Computed values

(110) Fe5CoNi4 surface [P4/mmm], 3.5 Å film
functional: r2SCAN
magnetic moment per atom: 2.0 μB per atom

Ti2Pt9Zn [P4/mmm], neutral Pt vacancy (site 2 of 4), 24-atom cell
functional: AM05
average DOS within approximately ±0.4 eV of the Fermi level: 0.526 states/eV per atom

In2SbBi [I-42d], V_In (q = 0), 32-atom cell
functional: r2SCAN
computed HOMO-LUMO gap: 0.000 eV

In3Al3Se2Te4 [Cm]
functional: LDA
remark: doubtful: it includes the strain energy of another functional's geometry
E_form: -0.4 eV per atom